Calculated properties

1. monoclinic tungsten violet oxide: DFT (r2SCAN) calculated density 7.70 g/cm^3, decomposition energy ΔEd (compound minus competing phases) -2 meV per atom, cohesion energy 6.52 eV/atom, total density of states (TDOS) at EF 0.18 per eV per atom [measured: density 7.78 g/cm³ (monoclinic, X-ray density)]
2. AuAl7W12O48 (P1): DFT (r2SCAN) elastic shear modulus 35 GPa, E-modulus 79 GPa
3. ordered Mg₀.₄Cd₀.₆Te₀.₂S₀.₈ (No. 119): QSGW with the vertex fundamental gap from vertex-corrected quasiparticle self-consistent GW 2.40 eV, smallest direct gap in vertex-corrected quasiparticle self-consistent GW 2.54 eV
4. Mg₈O₃₂Sc₁₅V (No. 166): PBE0 volume 11.8 Å³/atom
5. D-type erbium disilicate, (010)-oriented surface: DFT (r2SCAN) surface energy per unit area 1.24 J/m^2
6. CdInPS (No. 160), substitutional vanadium on the indium site: r2SCAN+rVV10, against HSE06's band edges donor ionization energy ΔED from the conduction band edge 1.25 eV, ionization energy of the deepest defect level, measured from the nearer band edge 0.33 eV, defect luminescence band maximum 1.00 eV, classical capture barrier 1.03 eV
7. Ni₅Si₃Y₂ (No. 72): DFT (r2SCAN) (remark: the magnetic order is undecided) magnetic moment per atom 0.00 Bohr magnetons per atom
8. LuFe2Co (R-3m), (0001) surface: DFT (r2SCAN) work function 3.03 eV